First-principles data

r²SCAN gives an O atom (bonded to 2 In and 2 Ga at 1.93 to 2.27 Å) in amorphous In-Ga-O with In:Ga = 3:1 (non-defective cell, melt-quench realization 8) (remark: such values missed their lab check; a learned potential made the glass) a C_Q(¹⁷O) of 1.03 MHz and a η_Q of 0.59.
r²SCAN gives an O atom (of a hydroxyl; neighbours Ga at 1.84 Å (which has 4 O), Ga at 1.93 Å (5 O); H at 1.008 Å; 1.01 Å from the defect) at interstitial H (charge +1; as a hydroxyl; nearest metals Ga at 2.3 Å, Ga at 2.5 Å, Ga at 2.5 Å, Ga at 2.7 Å and Zn at 2.8 Å) in amorphous Ga-Zn-O with Ga:Zn = 2:1 (remark: such values missed their lab check; a learned potential made the glass; includes a lasting rearrangement of the glass) a C_Q(¹⁷O) of 6.38 MHz and a η_Q of 0.39.
HSE06 on r2SCAN geometries gives an O atom (bonded to 2 In and 1 Ga; to 2 In, 1 Ga and 1 Zn without the defect; 3.72 Å from the defect) at interstitial H (charge -1; as a hydroxyl; nearest metals In at 2.6 Å, Ga at 2.8 Å, In at 2.9 Å, Ga at 3.0 Å and In at 3.1 Å) in amorphous In-Ga-Zn oxide (In:Ga:Zn = 2:3:1) (remark: such values missed their lab check; a learned potential made the glass; metals trap two of the electrons, and in HSE06 such forms are almost never as stable as charge +1; includes a lasting rearrangement of the glass) a C_Q(¹⁷O) of 5.74 MHz.
LAK on r2SCAN geometries predicts that an O atom (bonded to 4 In; 2.52 Å from the defect) at interstitial H (charge -1; as H on metal; nearest metals Ga at 1.6 Å, In at 2.1 Å, In at 2.6 Å, In at 3.2 Å and In at 3.5 Å) in amorphous In-Ga-O with In:Ga = 2:1 (remark: such values missed their lab check; a learned potential made the glass; usually not the lowest form at this charge) has a C_Q(¹⁷O) of -2.28 MHz.
LAK on r2SCAN geometries predicts that an O atom (bonded to 3 Ga; 2.85 Å from the defect) at an O vacancy (charge 0; the missing O was bonded to 2 Ga and 1 Zn; nearest metals Zn at 1.3 Å, Ga at 1.5 Å, Ga at 2.9 Å, Ga at 3.2 Å and Ga at 3.3 Å) in amorphous In-Ga-Zn oxide (In:Ga:Zn = 1:4:1) (remark: such values missed their lab check; a learned potential made the glass) has a C_Q(¹⁷O) of 5.64 MHz.
LAK on r2SCAN geometries gives an O atom (bonded to 3 Ga; 2.64 Å from the defect) at an O vacancy holding one H (charge +1; as H on metal; the missing O was bonded to 3 Ga; nearest metals Ga at 1.7 Å, Ga at 1.8 Å, Ga at 2.6 Å, Ga at 3.3 Å and Ga at 3.4 Å) in amorphous Ga-Zn-O with Ga:Zn = 5:1 (remark: such values missed their lab check; a learned potential made the glass; includes a lasting rearrangement of the glass) a C_Q(¹⁷O) of 2.83 MHz.
r²SCAN predicts that an O atom (bonded to 1 In and 3 Zn at 2.00 to 2.31 Å) in amorphous In-Zn-O with In:Zn = 1:3 (non-defective cell, melt-quench realization 6) (remark: such values missed their lab check; a learned potential made the glass) has a C_Q(¹⁷O) of -2.76 MHz and a η_Q of 0.33.
r²SCAN predicts that an O atom (bonded to 4 In; 3.45 Å from the defect) at an O vacancy (charge 0; the missing O was bonded to 2 In and 2 Zn; nearest metals Zn at 1.4 Å, Zn at 1.5 Å, In at 2.4 Å, In at 2.6 Å and Zn at 3.6 Å) in amorphous multicomponent oxide with In, Ga and Zn cations in a mole ratio of 3:1:1 (remark: such values missed their lab check; a learned potential made the glass) has a C_Q(¹⁷O) of 3.73 MHz and a η_Q of 0.66.
LAK on r2SCAN geometries predicts that an O atom (bonded to 1 In and 3 Ga; 3.06 Å from the defect) at interstitial H (charge -1; as a hydroxyl; nearest metals In at 2.5 Å, Ga at 2.6 Å, Ga at 2.6 Å, In at 3.0 Å and Ga at 3.2 Å) in amorphous In-Ga-O with In:Ga = 1:5 (remark: such values missed their lab check; a learned potential made the glass; metals trap two of the electrons, and in HSE06 such forms are almost never as stable as charge +1) has a C_Q(¹⁷O) of 3.74 MHz.
HSE06 on r2SCAN geometries predicts that an O atom (bonded to 3 In at 2.03 to 2.14 Å) in amorphous In-Ga-O with In:Ga = 1:2 (non-defective cell, melt-quench realization 7) (remark: such values missed their lab check; a learned potential made the glass) has a C_Q(¹⁷O) of 4.83 MHz.
HSE06 on r2SCAN geometries gives an O atom (bonded to 3 In and 1 Zn at 2.03 to 2.54 Å) in amorphous In-Zn-O with In:Zn = 1:1 (non-defective cell, melt-quench realization 5) (remark: such values missed their lab check; a learned potential made the glass) a C_Q(¹⁷O) of 3.08 MHz.
HSE06 on r2SCAN geometries gives an O atom (bonded to 2 Ga and 1 Zn; 3.20 Å from the defect) at interstitial H (charge -1; as a hydroxyl; nearest metals Zn at 2.3 Å, Zn at 2.4 Å, Ga at 2.6 Å, Zn at 2.9 Å and Ga at 2.9 Å) in amorphous Ga-Zn-O with Ga:Zn = 1:1 (remark: such values missed their lab check; a learned potential made the glass; metals trap two of the electrons; includes a lasting rearrangement of the glass) a C_Q(¹⁷O) of 2.90 MHz.
HSE06 on r2SCAN geometries gives an O atom (bonded to 3 In and 1 Ga at 2.11 to 2.22 Å) in amorphous multicomponent oxide with In, Ga and Zn cations in a mole ratio of 3:2:1 (non-defective cell, melt-quench realization 3) (remark: such values missed their lab check; a learned potential made the glass) a C_Q(¹⁷O) of 2.09 MHz.
LAK on r2SCAN geometries predicts that an O atom (bonded to 2 Ga and 1 Zn; 3.10 Å from the defect) at interstitial H (charge -1; as H on metal; nearest metals Ga at 1.6 Å, Ga at 2.7 Å, Zn at 2.7 Å, Zn at 3.0 Å and Zn at 3.3 Å) in amorphous multicomponent oxide with In, Ga and Zn cations in a mole ratio of 1:2:1 (remark: such values missed their lab check; a learned potential made the glass; usually not the lowest form at this charge) has a C_Q(¹⁷O) of 4.61 MHz.
LAK on r2SCAN geometries predicts that an O atom (bonded to 1 In and 2 Zn; to 1 In and 3 Zn without the defect; 2.98 Å from the defect) at interstitial H (charge -1; as a hydroxyl; nearest metals Zn at 2.5 Å, Zn at 2.7 Å, In at 2.8 Å, Zn at 2.8 Å and In at 3.1 Å) in amorphous In-Zn-O with In:Zn = 1:2 (remark: such values missed their lab check; a learned potential made the glass; it may ionize in a larger cell; metals trap two of the electrons, and in HSE06 such forms are almost never as stable as charge +1; includes a lasting rearrangement of the glass) has a C_Q(¹⁷O) of -1.28 MHz.
HSE06 on r2SCAN geometries predicts that an O atom (bonded to 3 In and 1 Ga at 1.87 to 2.31 Å) in amorphous In-Ga-O with In:Ga = 1:1 (non-defective cell, melt-quench realization 7) (remark: such values missed their lab check; a learned potential made the glass) has a C_Q(¹⁷O) of 2.17 MHz.
r²SCAN predicts that an O atom (bonded to 4 Zn at 1.87 to 2.12 Å) in amorphous Ga-Zn-O with Ga:Zn = 1:5 (non-defective cell, melt-quench realization 6) (remark: such values missed their lab check; a learned potential made the glass) has a C_Q(¹⁷O) of 2.52 MHz and a η_Q of 0.75.
LAK on r2SCAN geometries predicts that an O atom (bonded to 3 Ga; 3.82 Å from the defect) at an O vacancy (charge +2; the missing O was bonded to 3 Ga; nearest metals Ga at 2.4 Å, Ga at 2.7 Å, Ga at 2.8 Å, Ga at 3.0 Å and Ga at 3.0 Å) in amorphous Ga2O3 (a-Ga2O3) (remark: such values missed their lab check; a learned potential made the glass) has a C_Q(¹⁷O) of 5.54 MHz.
LAK on r2SCAN geometries gives an O atom (bonded to 1 Ga and 3 Zn; 2.92 Å from the defect) at an O vacancy (charge 0; the missing O was bonded to 4 Zn; nearest metals Zn at 1.7 Å, Zn at 1.8 Å, Zn at 2.0 Å, Zn at 3.1 Å and Zn at 3.3 Å) in amorphous Ga-Zn oxide (Ga:Zn = 1:2) (remark: such values missed their lab check; a learned potential made the glass) a C_Q(¹⁷O) of 3.38 MHz.
r²SCAN gives an O atom (bonded to 4 In; 2.36 Å from the defect) at an O vacancy with one H 2.3 Å away (charge -1; as H on metal; the missing O was bonded to 1 In and 2 Zn; the metals nearest to the vacant site are Zn at 1.5 Å, Zn at 1.6 Å, In at 1.8 Å, In at 3.0 Å and In at 3.7 Å) in amorphous In-Zn-O with In:Zn = 5:1 (remark: such values missed their lab check; a learned potential made the glass; it may ionize in a larger cell; metals trap two of the electrons, and in HSE06 such forms are almost never as stable as charge +1) a C_Q(¹⁷O) of -2.09 MHz and a η_Q of 0.89.
LAK on r2SCAN geometries predicts that an O atom (bonded to 2 In, 1 Ga and 1 Zn; 3.37 Å from the defect) at an O vacancy with one H 4.3 Å away (charge +1; as H on metal; the missing O was bonded to 2 In and 1 Ga; the metals nearest to the vacant site are Ga at 1.9 Å, In at 2.4 Å, In at 2.9 Å, Zn at 3.3 Å and Zn at 4.0 Å) in low-density a-InGaZnO4 (ρ = 4.75 g/cm³) (remark: such values missed their lab check; a learned potential made the glass; the sign means little, as η is near 1) has a C_Q(¹⁷O) of 0.70 MHz.
HSE06 on r2SCAN geometries predicts that an O atom (bonded to 2 In, 1 Ga and 1 Zn; 2.76 Å from the defect) at an O vacancy holding two H (charge 0; as two H on metals; the missing O was bonded to 2 In and 1 Zn; nearest metals Zn at 2.0 Å, In at 2.1 Å, Zn at 2.9 Å, In at 3.1 Å and Zn at 3.4 Å) in amorphous In-Ga-Zn oxide (In:Ga:Zn = 2:1:2) (remark: such values missed their lab check; a learned potential made the glass; includes a lasting rearrangement of the glass) has a C_Q(¹⁷O) of -2.51 MHz.
r²SCAN predicts that an O atom (bonded to 3 In at 2.09 to 2.21 Å) in amorphous In2O3 (a-In2O3) (non-defective cell, melt-quench realization 5) (remark: such values missed their lab check; a learned potential made the glass) has a C_Q(¹⁷O) of 3.51 MHz and a η_Q of 0.83.
r²SCAN gives an O atom (bonded to 2 In and 2 Zn; 3.15 Å from the defect) at interstitial H (charge +1; as a hydroxyl; nearest metals Zn at 2.3 Å, Ga at 2.5 Å, Ga at 2.6 Å, Zn at 2.7 Å and Ga at 3.1 Å) in amorphous multicomponent oxide with In, Ga and Zn cations in a mole ratio of 1:3:6 (remark: such values missed their lab check; a learned potential made the glass) a C_Q(¹⁷O) of 2.28 MHz and a η_Q of 0.35.
HSE06 on r2SCAN geometries gives an O atom (bonded to 1 In and 3 Zn; to 4 Zn without the defect; 1.91 Å from the defect) at interstitial H (charge -1; as a hydroxyl; nearest metals Zn at 2.3 Å, Zn at 2.3 Å, Zn at 2.6 Å, In at 2.6 Å and In at 2.6 Å) in amorphous In-Zn-O with In:Zn = 1:5 (remark: such values missed their lab check; a learned potential made the glass; metals trap two of the electrons, and in HSE06 such forms are almost never as stable as charge +1) a C_Q(¹⁷O) of -2.31 MHz.
HSE06 on r2SCAN geometries gives an O atom (bonded to 1 In, 1 Ga and 1 Zn; 3.52 Å from the defect) at an O vacancy with one H 2.6 Å away (charge -1; as H on metal; the missing O was bonded to 1 Ga and 3 Zn; the metals nearest to the vacant site are Ga at 1.5 Å, Zn at 1.7 Å, Zn at 1.8 Å, Zn at 3.0 Å and Ga at 3.3 Å) in amorphous In-Ga-Zn oxide (In:Ga:Zn = 1:3:2) (remark: such values missed their lab check; a learned potential made the glass; metals trap two of the electrons, and in HSE06 such forms are almost never as stable as charge +1) a C_Q(¹⁷O) of 5.18 MHz.